Calculated properties

Formula & Space group & Case & Functional & Remark & Result \\
\hline
clean Ru(0001) surface & - & surface Ru atom (bonded to H and 9 Ru, and to C of the adsorbate; level with the adsorbate-free surface's top heavy atom; one of 3 alike) beside reacted GaEt3 (split into C2H5Ga (on Ru) and 2 × C2H5 (on Ru)), at a coverage of 0.99/nm² & r2SCAN on r2SCAN+rVV10 geometries & other products may be lower & initial-state Bader charge of Ru (no core hole) 0.05 e; Bader charge of Ru with the core hole (hole charge included) -0.23 e; full span of initial-state Ru 3d5/2 XPS shifts within the set of like atoms (highest − lowest) 0.12 eV \\
an isolated pair of neutral Ru and Cs atoms & - & lowest electronic state found, relative to the separate atoms & scalar-relativistic r2SCAN & not checked against measurements & energy relative to the separated atoms at R = 0.8 Å 667.0 eV; energy relative to the separated atoms at R = 0.9 Å 423.9 eV; energy relative to the separated atoms at R = 1 Å 272.2 eV; energy relative to the separated atoms at R = 1.1 Å 173.9 eV; energy relative to the separated atoms at R = 1.2 Å 111.8 eV; energy relative to the separated atoms at R = 1.3 Å 72.18 eV \\
amorphous Al2O3 with 7.2 OH per nm² & - & bis(ethylcyclopentadienyl)ruthenium adsorbed on a full inhibitor layer of butylphosphonic acid (bound by BuPO3H2 + OH* → PC4H10O3* + H2O; 5.4 per nm²), 1.11 nm² cell & transition-state theory on HSE06-D3(BJ)//r2SCAN+rVV10 & not checked against measurements; one patch of a glass that a learned potential made; the reference layer relaxed to a lower form; the slab has a lower form; with estimated vibrations & k$_B$ T² d ln k$_{des}$/dT for molecular desorption at 250 °C 0.62 eV; log10 of the molecular desorption rate constant in s⁻¹ at 150 °C 10.8; log10 of the molecular desorption rate constant in s⁻¹ at 250 °C 12.2 \\
low-density a-InGaZnO$_4$ model with ρ = 5.53 g·cm⁻³ & - & Ga atom (bonded to 4 O; 3.04 Å from the defect) at an O vacancy holding one H (charge -1; as H on metal; the missing O was bonded to 2 In, 1 Ga and 1 Zn; nearest metals Zn at 1.6 Å, In at 2.0 Å, In at 2.7 Å, Ga at 3.3 Å and Zn at 3.4 Å) & HSE06 on r2SCAN geometries & such values missed their lab check; a learned potential made the glass; metals trap two of the electrons, and in HSE06 such forms are almost never as stable as charge +1; includes a lasting rearrangement of the glass & ⁷¹Ga C_Q -21.7 MHz \\
amorphous In-Ga-Zn-O (In:Ga:Zn = 1:2:1) & - & O atom (neighbours Ga at 1.86 Å (which has 3 O), Zn at 1.96 Å (4 O), In at 2.17 Å (6 O); 3.42 Å from the defect) at an O vacancy holding one H (charge 0; as H on metal; the missing O was bonded to 2 In and 1 Ga; nearest metals Zn at 1.7 Å, Ga at 1.9 Å, In at 2.4 Å, In at 2.5 Å and In at 3.8 Å) & DFT (r2SCAN) & a learned potential made the glass; it may ionize in a larger cell; this form is never the stable one in HSE06 & s-projected atomic spin population (PAW sphere) 0.009 electrons; α minus β p-electron population in the atom's PAW sphere 0.055 electrons \\
Ruddlesden-Popper-type Sr$_3$Ti$_2$O$_7$ & - & (001) film clamped to the lattice of SrMoO3, space group Cmc21, the ideal Ruddlesden-Popper cell's axes a ≤ b, single domain at 0 K and fixed strain & DFT (LDA) & the same calculation in r2SCAN+rVV10 missed its lab check; functionals give different space groups; the cell is polar, so this may be a frozen ferroelectric's response & lowest principal static k-value 23.3; intermediate principal static relative permittivity 173; largest principal zero-frequency dielectric constant 228 \\
a-In-Zn-O (cation ratio In:Zn = 1:2) & - & O atom (bonded to 3 In and 1 Zn at 2.13 to 2.21 Å), quenched, defect-free, sample ID 1 & r2SCAN with semicore states & such values missed their lab check; a learned potential made the glass & ¹⁷O quadrupole coupling constant (C_Q) 2.39 MHz \\
amorphous In-Ga-Zn-O (In:Ga:Zn = 1:1:2) & - & O atom (bonded to 2 In, 1 Ga and 1 Zn; 3.05 Å from the defect) at an O vacancy holding two H (charge +2; as one H on metal and a hydroxyl; the missing O was bonded to 1 In, 1 Ga and 2 Zn; nearest metals In at 2.0 Å, Zn at 2.2 Å, Zn at 2.4 Å, Ga at 2.6 Å and Zn at 3.5 Å) & LAK on r2SCAN geometries & such values missed their lab check; a learned potential made the glass; includes a lasting rearrangement of the glass & ¹⁷O quadrupole coupling constant (C_Q) -3.63 MHz \\
TiSi2 & Fddd & free-standing 1.98 nm thick (111) film, with a the shortest axis and c the longest, 32 atomic layers, both faces Si-terminated and cut 0.28 Å above the next Si layer & DFT (r2SCAN) & partly reconstructed from the ideal cut & relaxed d_1,2 (top layer = 1) 0.340 angstrom; relaxed d_2,3 (top layer = 1) 1.024 angstrom; relaxed d_3,4 (top layer = 1) 0.146 angstrom \\
transition state of the gas-phase addition MoO2(acac)2 + SiH4 → MoH(O)(SiH3O)(acac)2 & - & singlet path; acac: acetylacetonate & ωB97X-D3(BJ) & - & distance between the Si and H atoms of the bond being broken 1.57 angstrom; Mayer bond index of the breaking Si···H bond 0.58; forming Mo–H bond length 1.91 angstrom; Mayer bond order between the bond-forming Mo and H atoms 0.38; forming Si–O bond length 2.01 angstrom; Mayer bond order between the bond-forming Si and O atoms 0.47 \\
amorphous In-Ga-Zn-O (In:Ga:Zn = 1:3:2) & - & Ga atom (bonded to 6 O; 2.57 Å from the defect) at interstitial H (charge +1; as a hydroxyl; nearest metals Zn at 2.4 Å, Zn at 2.5 Å, Ga at 2.6 Å, Zn at 2.7 Å and In at 2.7 Å) & DFT (r2SCAN) & not checked against measurements; a learned potential made the glass; without the cell's charged background, about 0.2 eV higher per unit of positive charge; with the core hole its sign may differ & initial-state ΔBE(Ga 1s) vs. the Ga mean in the defect-free film -0.27 eV; initial-state Ga 1s core-level shift (CLS) from the same atom's binding energy in the pristine structure 0.17 eV \\
a-In-Ga-O (cation ratio In:Ga = 1:5) & - & Ga atom (bonded to 4 O; 3.72 Å from the defect) at an O vacancy (charge +2; the missing O was bonded to 4 Ga; nearest metals Ga at 2.2 Å, Ga at 2.2 Å, Ga at 2.5 Å, Ga at 2.7 Å and Ga at 3.5 Å) & HSE06 on r2SCAN geometries & such values missed their lab check; a learned potential made the glass & ⁷¹Ga C_Q -16.4 MHz \\
wurtzite Al0.67Sc0.33N with Ga on 8.33% of the cation sites & - & (0001) film at 0% biaxial strain, one quasi-random Al28Sc16Ga4N48 cell & DFT (LDA) & the same calculation in r2SCAN+rVV10 missed its lab check & thickness-mode electromechanical coupling coefficient kt² 24.6 % \\
pair of neutral N and As atoms in vacuum & - & energies in the center-of-mass system, classical scattering by the repulsive branch of the lowest state identified & scalar-relativistic CCSD(T) & not checked against measurements; less sure, as one determinant describes the pair poorly & momentum-transfer cross section at 1000 eV 0.629 Å²; momentum-transfer cross section at 3000 eV 0.275 Å² \\
Na$_2$Si$_2$O$_5$ in the amorphous state & - & reaction Na-O + H2O → Na-OH + H-O of one molecule with one Na-O bond, minimum from a search over such bonds & r2SCAN on r2SCAN+rVV10 geometries & the same calculation in r2SCAN+rVV10 missed its lab check on reaction energies; a learned potential made the glass; the search is unsure in glasses with a metal; the product is barely a minimum & energy of reaction from the separated gas molecule and glass, negative when energetically favored -0.86 eV \\
fluorite-type CoSi$_2$ & - & Ir$_\text{Co}$ center & RPBE & not checked against measurements & elastic dipole P, with P$_{ij}$ = P δ$_{ij}$ (positive for expansion of the host) 8.5 eV \\